DFT results

1. Hf1 Pd2 Zr2 (P4/nmm, No. 129): PBEsol modulus of rigidity 56 GPa, Young's modulus 148 GPa
2. Ni4 Pb1 Ta1 (Cmcm, No. 63), (0 1 0)-oriented surface: RPBE adsorption energy of atomic hydrogen at the GGA-RPBE level -0.08 eV
3. Ba4IrPb12 (Im-3m): r2SCAN magnetic moment per atom 0.0 μB/atom
4. Co2 Cu1 Ge1 Hf1 In1 Sn1 Ta2 (P3m1, No. 156): r2SCAN modulus of rigidity 89 GPa
5. Cu2 Ge1 Hg1 S1 Se3 (Cm, No. 8), (0 1 0)-oriented surface: r2SCAN (remark: on (010), next to Cu, Hg and Se) dissociative chemisorption energy of H2 with fragments on neighbouring sites at the r²SCAN level 0.17 eV
6. Al2 F12 Sr3 (Ia-3d, No. 230), (1 1 0)-oriented surface: r2SCAN surface energy σ 0.5 J m⁻²
7. Ge1 Si3 Ti2 (C222_1, No. 20), H_i: r2SCAN binding energy of an extra hydrogen atom to the host lattice -0.49 eV, relaxation volume of one H interstitial 2.4 Å3, change in total magnetization of the cell upon insertion of one H atom 0.00 μ_B
8. C3 Ca2 (Pa-3, No. 205): a learned potential, on a structure that the potential relaxed and DFT didn't volume after relaxation with a machine-learning interatomic potential instead of DFT 16.48 A^3/atom, energy of formation ΔEf from a machine-learned interatomic potential at the geometry optimized with that potential rather than DFT -0.191 eV/atom, machine-learned force field energy above the hull of competing phases (MLFF-optimised geometry, not optimised by DFT) 47 meV per atom
9. Hf1 O8 Pb3 (P2, No. 3): r2SCAN E_f -1.7 eV/atom
10. magnesium indium telluride (R-3m, No. 166): HSE06+D3 theoretical smallest direct band-gap energy Eg,dir 1.14 eV, theoretical band gap with SOC 0.87 eV, ρ 5.61 g/cm3, formation energy ΔEcp relative to the most competing phases 5 meV per atom [measured: MgIn2Te4 (β-Cu2HgI4 type, I-42m): density = 5.39 g/cm³]
11. O2 Rb2 Zn1 (Ibam, No. 72): r2SCAN B0 43 GPa
12. holmium pyrogermanate (P4_12_12, No. 92): r2SCAN modulus of rigidity 65 GPa, Young's modulus 170 GPa
13. Al1 La1 N2 (P2_1/c, No. 14): r2SCAN magnetic moment per atom 0.0 μB/atom
14. Li1 O2 Zr2 (R-3m, No. 166): r2SCAN B0 115 GPa
15. Ti2Ta2AlC3 MAX phase, (10-12)-oriented surface: r2SCAN surface energy σ 2.5 J m⁻²
16. B2 Co5 Mn1 Nb2 (P4/mbm, No. 127): r2SCAN ρ 8.44 g/cm3, formation energy ΔEcp relative to the most competing phases 33 meV per atom, cohesive energy (E_coh) 5.56 eV/atom, total density of states (TDOS) at EF 0.41 per eV per atom